DFT results

HgSO4 (F-43m)
functional: DFT-LDA
lowest optical phonon at the zone centre (negative if imaginary): -158.6 cm⁻¹

LaLuO3 (P3m1, No. 156)
functional: PBE+D3(BJ)
lowest optical phonon at the zone centre (negative if imaginary): 100.7 cm⁻¹

W2MoSi6 (C222, No. 21)
functional: PET-OMat-S+D3(BJ) (machine-learned potential)
lowest optical phonon at the zone centre (negative if imaginary): 147.7 cm⁻¹

MgCdPI (P3m1, No. 156), +1% biaxial strain in (0001), no Poisson relaxation
functional: PBE+D3(BJ)
lowest optical phonon at the zone centre (negative if imaginary): 33.87 cm⁻¹

KZnCO3F (P-6m2)
functional: PET-OMat-S (machine-learned potential)
lowest optical phonon at the zone centre (negative if imaginary): -327.9 cm⁻¹

TaS2, nanosheet
functional: r2SCAN meta-GGA
lowest optical phonon at the zone centre (negative if imaginary): 213.0 cm⁻¹

YSi2TaO8 (I-4m2, No. 119), applied [001]–[110] shear of +3%
functional: DFT (PBEsol)
lowest optical phonon at the zone centre (negative if imaginary): 111.8 cm⁻¹
mean electronic relative permittivity: 4.193
long-wavelength refractive index (mean over directions): 2.048

AsNbO4 (Cmmm)
functional: SevenNet-0 (machine-learned potential)
lowest optical phonon at the zone centre (negative if imaginary): -315.8 cm⁻¹

CdCl2 (R-3m, No. 166), +1.5% biaxial strain in (0001), no Poisson relaxation
functional: r2SCAN+D3(BJ)
lowest optical phonon at the zone centre (negative if imaginary): 134.1 cm⁻¹

CaMg2Bi2 (P-3m1, No. 164), uniaxial strain ∥ [1-100]: +1%
functional: PET-OMat-S (machine-learned potential)
lowest optical phonon at the zone centre (negative if imaginary): 51.85 cm⁻¹

IrCo2 (P-3m1, No. 164)
functional: DFT (PBEsol)
remark: not the ground state
lowest optical phonon at the zone centre (negative if imaginary): 111.0 cm⁻¹

NbAlC2 (P4/mmm)
functional: PET-OMat-S (machine-learned potential)
lowest optical phonon at the zone centre (negative if imaginary): 160.8 cm⁻¹